When rock-salt indium(II) telluride is calculated with PBEsol+D3, the density of electronic states g(E) within roughly 0.2 eV on either side of the Fermi level is 0.432 states/eV per atom.

When RuAsSb in Pmn21 is calculated with rev-vdW-DF2, the G_VRH is 87.16 GPa, the Young's modulus (Voigt–Reuss–Hill average) is 212.9 GPa, the Voigt-Reuss-Hill Poisson ratio ν_VRH is 0.221, the polycrystalline longitudinal elastic wave velocity v_l is 5.411 km s⁻¹, the polycrystalline transverse sound velocity is 3.237 km s⁻¹ and the Θ_D (elastic) is 394.1 K.

When Mg3Zn5Te8 in Pmm2 (Pmm2 order with 25% unlike pairs) is calculated with DFT-r2SCAN, the ΔE_f is -0.74 eV atom⁻¹.

When LiCoGa2 in No. 225 is calculated with SevenNet-0 (machine-learned potential), the average volume per atom is 12.7 A^3/atom.

We ran DFT-PBEsol on PbSnTe2 in No. 123 (+0.75% [100] uniaxial strain) and found that its E(ε) − E(0) is 0.280 meV/atom and its axial stress under uniaxial loading (tensile positive) is 0.389 GPa.

We ran MACE-MPA-0 (machine-learned potential) on PbSi6C4Ge3 in No. 160 (remark: doubtful: it relaxed to a cell whose proportions differ from the given one's by over 8%) and found that its lowest zone-center optical phonon frequency (negative if imaginary) is 15.61 cm-1.

Experimentally, YNbO4 (M fergusonite (monoclinic), C2/c) has a highest zone-centre phonon of 832 cm⁻¹ (Raman-active modes only, Raman spectroscopy). We ran DFT-PBEsol on scheelite yttrium orthoniobate (remark: without LO-TO splitting) and found that its highest optical phonon frequency at Γ is 785 cm-1.

When ordered GaAs0.5Sb0.5 in No. 156 (same cell size and shape as In2AsSb) is calculated with DFT-r2SCAN (remark: without LO-TO splitting), the highest optical phonon frequency at Γ is 191 cm-1.